Simulation summary

At the DFT-PBEsol level, Cu4PdHf in #216 (remark: without LO-TO splitting) shows a maximum zone-center phonon frequency (no LO-TO splitting) of 360 cm^-1. According to PET-OMat-S (machine-learned potential), zinc-blende boron phosphide (+4.5% shear, axes [001] and [110]) has a strain energy of 12.78 meV atom⁻¹ and a shear stress component of 7.701 GPa. At the mBEEF level, SrCa2NAs in P4/mmm shows a ΔE_f of -1.10 eV/atom. According to r2SCAN+D3(BJ), AgScBaSe3 in #63 has an average electron effective mass of 0.81 m_0. According to rVV10, Te4Sb3AsCl4 in Cm has a mass density of 4.795 g/cm^3, a mean NN distance of 2.850 Å, a unit-cell parameter a of 12.64 Å, a b lattice parameter of 8.356 Å, a c of 9.409 Å and a lattice parameter β (conventional cell) of 130.4 °. According to DFT-r2SCAN, Nb3WO8 in Pm-3m (+1.6% uniaxial strain along [111]) has a unit-cell parameter a of 4.960 Å, a mass density of 8.040 g/cm^3, a mean NN distance of 2.117 Å, a shortest W–neighbor distance in the first coordination shell of 2.101 Å, a longest center-to-vertex distance in the W coordination polyhedron of 2.116 Å and an average strain perpendicular to the loading direction of -0.656 %. At the DFT-r2SCAN level, W3Nb2V in #123 shows a min. optical phonon freq. at Γ (imag. as negative) of 67.07 cm^-1. According to r2SCAN+SOC, ZnLaCa in #8 has a D(E) averaged from about 0.4 eV below to about 0.4 eV above E_F of 0.913 states/eV per atom. According to AM05, Ir2HfMg in #225 has a D(E) averaged from about 0.2 eV below to about 0.2 eV above E_F of 0.092 states/eV per atom. According to r2SCAN0, 4H-Ge in P63/mmc (-2.4% uniaxial strain along [11-20], other dimensions held) has a theoretical smallest direct gap of 1.460 eV. According to BEEF-vdW, Zn2Ag4Ca3Sr3 in #12 (remark: doubtful: it includes the strain energy of another functional's geometry) has an energy relative to the composition-weighted average of Ca3Ag2Zn and Sr3Ag2Zn in their Cmmm forms of 14.14 meV atom⁻¹. According to HSE06+BSE, Al2B3N5 in #44 has a n(589 nm) with excitonic effects of 2.189. According to HISS, Cu3Hg2 in #12 has a theoretical band gap E_g of 0.00 eV. According to r2SCAN+SOC, SbAlB2P4 in #6 has a ΔE_f of 0.07 eV/atom. According to DFT-HSE06, Pd4Zr6TiHf in #107 has a volume of 19.4 Å^3/atom. According to DFT-HSE06, Pt2TaAl in #25 has a D(E) averaged from about 0.2 eV below to about 0.2 eV above E_F of 0.288 states/eV per atom and an average electron speed at the Fermi level of 6.789 10⁵ m/s.